DFT results

[PBE0-D3(BJ) on r2SCAN+rVV10 geometries] LaAlO3 in the amorphous state, reaction La-O + HF → La-F + H-O of one molecule with one La-O bond, at one 2.53 Å bond chosen for a low-lying TS, where the attacked La has 6 O neighbors and the leaving O has 1 Al and 3 La, at 96°, 98° and 174° to the bond (remark: a learned potential made the glass; the molecule falls apart with no barrier; the attacked bond doesn't fully break): theoretical Γ-point electronic gap of the cell in the reaction's final state = 6.11 eV